Computed values

| Formula | System | Method | Remark | Transition level below conduction band (+1/-1) [eV] |
|---|---|---|---|---|
| N on O's site in amorphous InGaZnO4 | at an O site originally bonded to Ga at 1.85 Å, Ga at 1.86 Å, Zn at 2.11 Å | r2SCAN meta-GGA | a learned potential made the glass; not checked against measurements, and a related check on crystals missed; the RPA puts such levels lower in energy; one site in one model; includes a lasting rearrangement of the glass | 0.58 |